Calculated properties

| formula | symmetry | theory | result |
|---|---|---|---|
| Sn6Au5 | C2/m | r²SCAN | bare Drude plasma energy 4.79 eV; lowest unscreened intraband plasma energy over electric-field directions 4.40 eV; energy of the lowest-lying plasmon 10.57 eV; negative of the ratio of the real to the imaginary part of the permittivity at 633 nm 0.97; absorptance averaged over the solar spectrum in the opaque limit 22 %; T_vis of a 10 nm film 18 % |
| HfTiAg2 | P4mm | r²SCAN | mean net atomic charge of Hf from Bader analysis 0.62 e; mean net atomic charge of Ti from Bader analysis 0.88 e; mean net atomic charge of Ag from Bader analysis -0.75 e |